First-principles data

Q: What does DFT (r2SCAN) give for C_O in periclase (MgO) (lowest-energy configuration for each charge state) (remark: not checked against measurements)?
A: The (-/2-) thermodynamic transition level above the valence band edge is 4.22 eV, the ∂(ε(-1/-2) − E_VBM)/∂P is 37 meV/GPa and the pressure coefficient of the depth of the (-1/-2) charge transition level below the conduction band edge is 24 meV/GPa.